Sc2VC2N (P63/mmc) by DFT (r2SCAN) => B<sub>0</sub> 211 GPa
Fe<sub>2</sub>VAl (F-43m) by DFT (r2SCAN) => maximum magnetic moment on an individual atom 2.68 μB, spontaneous magnetization 0.72 T, spin polarization ratio at the Fermi energy (absolute value) 40 %
Li2Ga2Nb2O9 (P-3c1), (0001) surface by DFT (r2SCAN) => surface energy 0.88 J/m²
Mg<sub>6</sub>B<sub>2</sub>N (P-6m2) by DFT (PBEsol) => magnetization M 0.00 μB per atom
Au<sub>2</sub>In<sub>3</sub> (P6<sub>3</sub>/mmc), (10-10)-oriented surface by DFT (r2SCAN) => surface energy 0.71 J/m²
CdGaAsS (Pmm2) by DFT (r2SCAN) => volume per atom 24.0 Å^3/atom
Fe<sub>3</sub>Rh (Fm-3m) by DFT (r2SCAN) => B<sub>0</sub> 205 GPa
LaAgRu<sub>4</sub>O<sub>12</sub> (C2/m) by DFT (r2SCAN) => mass density 5.97 g/cm^3, energy relative to competing phases -10 meV atom⁻¹, cohesive energy per atom 5.07 eV atom⁻¹
Sm3Ni2B2N3 (I4/mmm) by DFT (r2SCAN) (remark: 4f levels left out) => calculated band-gap energy 0.00 eV
SmN (P6<sub>3</sub>mc) by DFT (r2SCAN) => ΔH<sub>f</sub> -1.67 eV atom⁻¹ [experiment: SmN (rock salt, Fm-3m): formation enthalpy = -330 kJ/mol]
Ca<sub>3</sub>Co<sub>2</sub>O<sub>7</sub> (Cmc2<sub>1</sub>) by DFT (r2SCAN) => maximum magnetic moment on an individual atom 0.87 μB, spontaneous magnetization 0.00 T, min(E<sub>non</sub>-FM) − E<sub>FM</sub> -6 meV per magnetic atom
PtAl<sub>4</sub> (Cmmm) by DFT (r2SCAN) => rigidity modulus 34 GPa, modulus of elasticity in tension 94 GPa
Zn<sub>8</sub>(NH<sub>2</sub>)<sub>8</sub>ClF<sub>7</sub> (P1) by DFT (r2SCAN) (remark: without LO-TO splitting) => highest phonon wavenumber at q = 0 (without LO–TO splitting) 3537 cm-1
FeAsO<sub>4</sub> (P2/c) by r²SCAN+U => magnetization M 0.00 μB per atom
Ba<sub>2</sub>SnSbO<sub>6</sub> (R3m) by r²SCAN+rVV10 => daylight transmittance at a film thickness of 10 nm 52 %, quasi-static Q<sub>LSPR</sub> (−ε<sub>1</sub>/ε<sub>2</sub>) at 633 nm 0.00, reflectivity R(λ = 633 nm) 31 %, absolute reflectance anisotropy between polarizations at 633 nm 5 points, mean interband contribution to Im ε between 800 and 2500 nm 0.0, spectrally averaged (700–1350 nm) volume-normalised absorption of a small nanosphere in water 0.1 μm² per μm³
GdReCo (Imma), (001)-oriented surface by DFT (r2SCAN) => surface energy 1.98 J/m²
GeTe<sub>2</sub> (P-3m1) by G0W0 from r²SCAN => G0W0 electron lifetime at 2 eV 12.9 fs, inelastic mean free path of electrons at 2 eV from one-shot GW 10.3 nm, inelastic mean free path of electrons at 5 eV from one-shot GW 2.3 nm, G0W0 hole lifetime at 2 eV 4.2 fs, hot-hole inelastic mean free path λ<sub>h</sub> at 2 eV from one-shot GW 4.7 nm
Ta7Re4B4 (Immm) by DFT (r2SCAN) => B<sub>0</sub> 306 GPa
CsScO(CO3) (P-62m) by r²SCAN+rVV10 => B<sub>0</sub> 95 GPa
TlB<sub>4</sub>N<sub>4</sub> (P2/m) by r²SCAN+rVV10 => mass density 4.52 g/cm^3, energy relative to competing phases 69 meV atom⁻¹, cohesive energy per atom 6.38 eV atom⁻¹, D(E<sub>F</sub>) 0.11 per eV per atom
Pb3BiNiNb3O13 (P31) by DFT (r2SCAN) => maximum magnetic moment on an individual atom 1.64 μB, spontaneous magnetization 0.00 T, min(E<sub>non</sub>-FM) − E<sub>FM</sub> -2 meV per magnetic atom
K2CuVS4 (Fddd) by DFT (r2SCAN) => rigidity modulus 9.4 GPa, modulus of elasticity in tension 24.7 GPa
La<sub>2</sub>SbO (P4/nmm) by Eliashberg theory (on r²SCAN's linear response, with PBEsol's spin-orbit correction) => linear specific heat coefficient γ<sub>el</sub> (r2SCAN, incl. any SOC correction) 7.61 mJ/(mol K²), anisotropic Eliashberg Tc with the r2SCAN functional (incl. SOC correction, if any) 0.7 K, dimensionless e-ph coupling constant 0.44, T<sub>c</sub> (isotropic Migdal–Eliashberg) 0.5 K, London magnetic penetration depth of the defect-free crystal (r2SCAN plus any SOC correction) 74 nm, clean-limit coherence length (r2SCAN, with any SOC correction) 904 nm
TaPtAl (Cmcm) by Boltzmann equation in r²SCAN (remark: without scattering by electrons; metallic, and in good metals electrons carry most of the heat; the lattice part leaves out scattering by electrons, so may be too high) => ratio of largest to smallest principal lattice thermal conductivity at 300 K from the phonon Boltzmann equation at the r²SCAN level 2.01, smallest principal value of the lattice thermal conductivity tensor at 300 K from the Boltzmann transport equation with r²SCAN 7.62 W/mK, orientationally averaged κ<sub>lat</sub> at 300 K from r2SCAN 10.5 W/mK